1. monoclinic Sn₆SeTe₅ (C2/m): TASK (remark: doubtful: the gap is so narrow that the bands may be inverted) hole mass (harmonic mean over directions) 0.027 m_e
2. rhombohedral Ga₄AlBN₆ (R3): DFT-PBEsol hole mass (harmonic mean over directions) 0.664 m_e, shear modulus (Hill average) 124.5 GPa, Young's modulus (Hill average) 311.7 GPa, elastic constant C11 389.6 GPa, elastic constant C12 138.5 GPa
3. orthorhombic InAsO₄ (C222₁): DFT (LDA) (remark: doubtful) hole mass (harmonic mean over directions) 4.889 m_e
4. trigonal RbLiZnTe₂ (P3m1): MVS hole mass (harmonic mean over directions) 0.611 m_e
5. Ag2TeF6 (P-31m): DFT-r2SCAN (remark: doubtful: it relaxed to a cell whose proportions differ from the given one's by over 8%) hole mass (harmonic mean over directions) 0.996 m_e
6. SrCaC2O6 (R-3): DFT-r2SCAN hole mass (harmonic mean over directions) 2.744 m_e
7. rhombohedral K₃InCl₆ (R-3): BLYP (remark: doubtful) hole mass (harmonic mean over directions) 7.109 m_e
8. monoclinic ScPO₄ (P2₁/c): DFT-PBEsol hole mass (harmonic mean over directions) 1.149 m_e, shear modulus (Hill average) 129.3 GPa, Young's modulus (Hill average) 323.0 GPa, Poisson's ratio (Hill average) 0.249, longitudinal speed of sound in a polycrystal 9.594 km/s
9. rhombohedral CdSiF₆ (R-3): AM05 (remark: doubtful) hole mass (harmonic mean over directions) 2.586 m_e
10. BeAlSiPN2 (Cc): DFT-r2SCAN hole mass (harmonic mean over directions) 0.849 m_e, highest zone-centre vibration of the computed cell 762.9 cm⁻¹, energy of mixing from BeAlSiN3 and BeAlSiP3 in the Cc structure 221.3 meV/atom
11. trigonal Rb₂LiRhBr₆ (P-3m1): AM05 (remark: doubtful) hole mass (harmonic mean over directions) 2.528 m_e
12. monoclinic LiVSe₃ (Cm): BEEF-vdW hole mass (harmonic mean over directions) 1.437 m_e, shear modulus (Hill average) 6.31 GPa, Young's modulus (Hill average) 15.65 GPa, Poisson's ratio (Hill average) 0.240, longitudinal speed of sound in a polycrystal 2.263 km/s
13. monoclinic Sr₄Mg₂SbAs₃ (Cm): DFT-PBEsol hole mass (harmonic mean over directions) 0.368 m_e, shear modulus (Hill average) 25.01 GPa, Young's modulus (Hill average) 62.27 GPa, highest zone-centre vibration of the computed cell 272.9 cm⁻¹, energy of mixing from Sr2MgSb2 and Sr2MgAs2 in the Cmc21 structure 2.297 meV/atom, Poisson's ratio (Hill average) 0.245
14. monoclinic La₃YIn₄S₁₂ (Pm): DFT-r2SCAN hole mass (harmonic mean over directions) 0.620 m_e, highest zone-centre vibration of the computed cell 325.7 cm⁻¹
15. monoclinic LaY₃Se₈ (Cm): DFT-HSE06 hole mass (harmonic mean over directions) 0.877 m_e, shear modulus (Hill average) 23.15 GPa, Young's modulus (Hill average) 61.56 GPa, highest zone-centre vibration of the computed cell 294.5 cm⁻¹, Poisson's ratio (Hill average) 0.330, longitudinal speed of sound in a polycrystal 4.174 km/s
16. orthorhombic RbTlAu₂I₄ (I222): r2SCAN+D3(BJ) hole mass (harmonic mean over directions) 3.320 m_e